With r2SCAN+rVV10, we obtain for a sheet of GaTe (+2% biaxial strain in its plane) an electron affinity of 3.8 eV. With DFT (PBEsol), we obtain for a freestanding sheet of WCrO$_{6}$ (using the WMoO$_{6}$ cell parameters) (remark: doubtful) an electron affinity of 8.2 eV. With DFT (PBE), we obtain for a freestanding sheet of ordered AlSe$_{0.5}$S$_{0.5}$ an electron affinity of 4.0 eV. With hybrid DFT (HSE06), we obtain for a freestanding sheet of SnSSe (remark: doubtful) an electron affinity of 5.3 eV. With revPBE, we obtain for a freestanding sheet of InSbSeTe$_{2}$ (both in-plane lattice constants changed by +6%) (remark: doubtful) an electron affinity of 5.2 eV. Calculations on a sheet of PtSe2 (-1.2% uniaxial strain in its plane, at right angles to a shortest lattice vector) with hybrid DFT (HSE06) (remark: doubtful: the k-points may have missed a band edge, or a crossing of bands) yield an electron affinity of 4.2 eV. With DFT (LDA), we obtain for a freestanding sheet of WS$_{2}$ an electron affinity of 4.0 eV. With HSE06@PBE, we obtain for a freestanding sheet of ordered SnSe$_{0.5}$S$_{1.5}$ (both in-plane lattice constants changed by +1.5%) an electron affinity of 5.2 eV. Calculations on a sheet of In6Se5S (+1.2% biaxial strain in its plane) with HSE06@PBE (remark: doubtful) yield an electron affinity of 4.2 eV. Calculations on a sheet of As2STe2 with PBE+D3 (remark: doubtful) yield an electron affinity of 5.2 eV. Calculations on a freestanding sheet of Bi$_{2}$Te$_{3}$ with DFT (PBE) yield an electron affinity of 4.5 eV. Calculations on a sheet of MgCdCl4 with DFT (PBEsol) yield an electron affinity of 3.6 eV. With hybrid DFT (HSE06), we obtain for a freestanding sheet of ordered W$_{0.5}$Mo$_{0.5}$O$_{3}$ (remark: doubtful) an electron affinity of 7.9 eV. Calculations on a freestanding sheet of SnO (both in-plane lattice constants changed by +2.4%) with rSCAN yield an electron affinity of 2.5 eV. Calculations on a freestanding sheet of MoSe$_{2}$ (using the MoS$_{2}$ cell parameters) with PW91 yield an electron affinity of 3.7 eV. Calculations on a freestanding sheet of GeSb$_{2}$S$_{4}$ with HSE06@PBE (remark: doubtful: differences from other cells or methods may come from unequal k-meshes, smearings or other settings) yield an electron affinity of 5.6 eV.